When CdZn4O5 in Cmc21, #36 is calculated with DFT-r2SCAN, the energy of formation is -1.54 eV per atom.

We ran r2SCANh on Ca2Sn3O8 in C2/m and found that its theoretical least direct gap is 4.48 eV, its density is 5.24 g/cm³ and its energy above competing phases is 20 meV/atom.

We ran DFT-PBEsol on Y4SbSe3 in I4/mmm, #139 and found that its volume is 24.5 Å³ per atom.

We ran r2SCAN+rVV10 on CaSn4Te5 in R-3m and found that its density is 5.98 g/cm³, its energy above competing phases is 27 meV/atom and its cohesive energy is 3.45 eV/atom.

When CdBeS2 in Pna21 is calculated with an optimally tuned hybrid (PBE-based, with a spin-orbit correction), the theoretical excess of the least direct gap over the band gap, by the optimally tuned hybrid is 0.00 eV.

We ran r2SCAN with spin-orbit coupling, by independent particles and with the shift to HSE06's gap, where absorption reaches 1 per μm on Cs2Mg2Te3 in C2/m, #12 (gap: HSE06, wavelength: 589, thickness: 500) (remark: by direct transitions alone, 0.47 eV above the indirect gap) and found that its photon energy at which absorption reaches 1 per μm with spin-orbit coupling is 2.93 eV.

We ran Ziman's formula (on r2SCAN's electron-phonon coupling, with PBEsol's spin-orbit correction) on CaPtGe in Pnma, #62 and found that its rise of the phonon-limited resistivity with temperature at 300 K in r2SCAN, with any correction for spin-orbit coupling is 0.352 % per K.

When Ta2MoB2 in P4/mbm is calculated with the Boltzmann equation for a metal (on r2SCAN's electron-phonon coupling, with PBEsol's spin-orbit correction), the mean free path of electrons at 300 K is 13.4 nm, the phonon-limited resistivity at 300 K is 21.70 μΩ cm, the resistivity at 300 K of a square wire 8 nm wide in r2SCAN, with any correction for spin-orbit coupling is 30.0 μΩ cm, the Drude lifetime of the electrons at 300 K in r2SCAN, with any correction for spin-orbit coupling is 24.1 fs, the ratio of the highest to the lowest resistivity by direction in r2SCAN, with any correction for spin-orbit coupling is 1.66 and the phonon-limited resistivity at 300 K along the best direction in r2SCAN, with any correction for spin-orbit coupling is 15.95 μΩ cm.

We ran PBEsol, with HSE06's band energies on beta-Ga2Se3 in Cc, #9 and found that its ambipolar mobility is 90 cm²/(V s).

When Pd2Te3 in R-3m, #166 is calculated with r2SCAN+rVV10, from the Fermi surface, the mean plasma frequency is 4.46 eV.

When Hf4CN in Cmmm, #65 is calculated with r2SCAN+rVV10, the shear modulus is 110 GPa and the Young's modulus is 278 GPa.

We ran G₀W₀@r2SCAN on Ti6N in P-31m, #162 and found that its lifetime of electrons at 2 eV by G0W0 is 3.3 fs, its inelastic mean free path of electrons at 2 eV by G0W0 is 0.8 nm, its inelastic mean free path of electrons at 5 eV by G0W0 is 0.3 nm, its lifetime of holes at 2 eV by G0W0 is 2.5 fs and its inelastic mean free path of holes at 2 eV by G0W0 is 0.6 nm.